{"formula": "4H-carborundum", "case": "F_{C}, 4H polytype, charge +2, spin 1/2, on the quasi-cubic site of C, about Cs symmetry, nucleus: Si with 4 C at 1.87 to 1.89 Å, 3.08 Å from the atom with the most spin", "xc": "PBEsol on HSE06 geometries", "remark": "this charge is never the stable one; the isotropic part lacks core polarization", "isotropic hyperfine interaction with the ²⁹Si nucleus [MHz]": -25.0, "²⁹Si dipolar hyperfine coupling T (A∥ = a_iso + 2T) [MHz]": -0.55}
{"formula": "elemental silicon-I", "case": "Ge_{Si}-H_{i} complex, charge 0, spin 1/2, about C3v symmetry, nucleus: Si with 4 Si at 2.34 to 2.36 Å, 5.66 Å from the atom with the most spin, mean of 3 alike", "xc": "DD-PBE0 on HSE06 geometries", "remark": "this charge is never the stable one; probably depends on the cell's size; the isotropic part lacks core polarization", "isotropic hyperfine interaction with the ²⁹Si nucleus [MHz]": -29.1, "²⁹Si dipolar hyperfine coupling T (A∥ = a_iso + 2T) [MHz]": -0.91}
{"formula": "alpha-quartz silicon dioxide", "case": "P_{Si}-O_{i} complex, charge 0, spin 1/2, about C2 symmetry, nucleus: Si with 4 O at 1.60 to 1.64 Å, 4.04 Å from the atom with the most spin, mean of 2 alike", "xc": "r²SCAN on HSE06 geometries", "remark": "the isotropic part lacks core polarization", "isotropic hyperfine interaction with the ²⁹Si nucleus [MHz]": 0.32, "²⁹Si dipolar hyperfine coupling T (A∥ = a_iso + 2T) [MHz]": -0.23}
{"formula": "beta-trisilicon tetranitride", "case": "C_{i}, charge +1, spin 1/2, about C1 symmetry, nucleus: Si with 4 N at 1.71 to 1.91 Å, 2.76 Å from the atom with the most spin", "xc": "DD-PBE0 on HSE06 geometries", "remark": "the isotropic part lacks core polarization", "isotropic hyperfine interaction with the ²⁹Si nucleus [MHz]": -55.9, "²⁹Si dipolar hyperfine coupling T (A∥ = a_iso + 2T) [MHz]": -3.90}